{"compound": "gas-phase reaction CoCp(CO)(N2) → CoCp(N2) + CO", "method": "r2SCAN-D4//PBE0-D3(BJ)", "remark": "this method missed its lab check; a ground state's spin is unsure", "enthalpy of bond dissociation at 298 K [kJ mol⁻¹]": 173.4}
{"compound": "GaN, layered hexagonal, buckling suppressed by constraint, Y dopant on 33.3% of cation sites", "system": "stress-free, Ga32Y16N48 SQS supercell, one configuration", "method": "r2SCAN", "remark": "not checked against measurements", "E − E_wz [meV per formula unit]": 256.4}
{"compound": "gas-phase dissociative electron attachment e⁻ + Si(CH2tBu)F3 → SiF3⁻ + CH2tBu", "method": "B2GP-PLYP-D3(BJ)//ωB97X-D3(BJ)", "remark": "not checked against measurements", "thermochemical reaction threshold ΔE(0 K) [eV]": 1.84}
{"compound": "bare (100) face of TiN", "system": "RuO4 adsorbed on a full inhibitor layer of ethanethiol (bound by EtSH → C2H5S* + ½ H2; 5.0 per nm²), less one molecule per cell,, 1.78 nm² surface unit cell", "method": "rev-vdW-DF2//r2SCAN+rVV10", "remark": "not checked against measurements", "adsorption energy of the intact molecule, negative when bound [eV]": -5.64}